Simulation summary

formula  case  theory  remark  ΔH_rxn(298 K) [eV]
reaction Ni(iPr-dad)2(g) + 24 H2O(g) → Ni(s) + 12 CO2(g) + 4 HCN(g) + 38 H2(g)  iPr-dad: 1,4-diisopropyl-1,4-diazabutadiene  ωB97M(2) with measured sublimation enthalpies  the same calculation in ωB97M-V missed its lab check  16.82
reaction 3 WOF4(g) + 3 CO(g) → W(s) + 2 WF6(g) + 3 CO2(g)  -  ωB97M-V with measured sublimation enthalpies  this method missed its lab check  -1.17